Formula	Symmetry	System	Functional	Remark	Result
LaAu₆Si₂	P4/mmm	under biaxial strain of +1.6% in the (001) plane	DFT-r2SCAN	-	average DOS within approximately ±0.2 eV of the Fermi level 0.359 states/eV per atom; average of the two in-plane principal stresses (tension taken as positive) 0.844 GPa
Ca₂Pt₂Hg	Immm	cell parameters taken from Ca₂Pt₂Zn	r2SCAN+SOC	-	average DOS within approximately ±0.2 eV of the Fermi level 0.424 states/eV per atom
ordered Ge₁.₅Si₀.₅C	P1	at 5 GPa	rMS-RPBEl	-	average DOS within approximately ±0.2 eV of the Fermi level 0.066 states/eV per atom
silver (Ag)	-	under biaxial strain of +1.5% in the (110) plane	DFT-HSE06	-	average DOS within approximately ±0.2 eV of the Fermi level 0.239 states/eV per atom; Fermi velocity averaged over the Fermi surface 16.04 10⁵ m/s; elastic strain energy 1.718 meV atom⁻¹; average of the two in-plane principal stresses (tension taken as positive) 1.582 GPa
Co₄NiPt₄Cu	Cm	at 3 GPa	DFT-PBEsol	-	average DOS within approximately ±0.2 eV of the Fermi level 1.008 states/eV per atom; spin polarization near the Fermi level -57.50 %; maximum local spin moment 1.901 Bohr magnetons
W₂ReSSe₅	Cm	under biaxial strain of +1.5% in the (001) plane	DFT (LDA)	-	average DOS within approximately ±0.2 eV of the Fermi level 0.494 states/eV per atom
Ni₄Co₂AuIn₃	Pm	-	DFT-r2SCAN	-	average DOS within approximately ±0.2 eV of the Fermi level 0.597 states/eV per atom; spin polarization near the Fermi level -27.97 %; maximum local spin moment 2.074 Bohr magnetons
Pd₂AuCuSn₄	P3̄m1	-	DFT-PBEsol	doubtful	average DOS within approximately ±0.2 eV of the Fermi level 0.377 states/eV per atom
GeBi₂Se₂Te₂	R3̄m	-	LAK	doubtful: the average over energy may be far from the value at the Fermi level itself, and can even change the other way	average DOS within approximately ±0.2 eV of the Fermi level 0.398 states/eV per atom
FeCu2Ga3	P4/mmm	-	DFT (LDA)	-	average DOS within approximately ±0.2 eV of the Fermi level 0.259 states/eV per atom
Cd3SSeTe	Imm2	-	TASK	-	average DOS within approximately ±0.2 eV of the Fermi level 0.064 states/eV per atom
Sr2PtGe	R3m	-	DFT-r2SCAN	-	average DOS within approximately ±0.2 eV of the Fermi level 0.647 states/eV per atom; Hill shear modulus 10.24 GPa; VRH-averaged elastic modulus E 26.99 GPa; C11 72.21 GPa; C12 27.52 GPa; C13 6.68 GPa
MgCd₃Se₃Te	Pmm2	biaxially strained by +1% in the (001) plane, cell otherwise fixed	DFT-r2SCAN	doubtful: the average over energy may be far from the value at the Fermi level itself, and can even change the other way	average DOS within approximately ±0.2 eV of the Fermi level 0.110 states/eV per atom
cobalt digermanide (CoGe₂)	I4/mmm	-	DFT-r2SCAN	-	average DOS within approximately ±0.2 eV of the Fermi level 0.513 states/eV per atom; Fermi velocity averaged over the Fermi surface 5.381 10⁵ m/s; Hill shear modulus 36.06 GPa; VRH-averaged elastic modulus E 99.16 GPa; structural energy difference relative to the I4/mcm form 323.6 meV atom⁻¹; isotropic Poisson ratio (VRH) 0.375
HfCuPb	P6₃/mmc	-	DFT-HSE06	doubtful	average DOS within approximately ±0.2 eV of the Fermi level 0.194 states/eV per atom
Pt₃Al	Cmmm	-	HSE03	-	average DOS within approximately ±0.2 eV of the Fermi level 0.302 states/eV per atom; Fermi velocity averaged over the Fermi surface 6.430 10⁵ m/s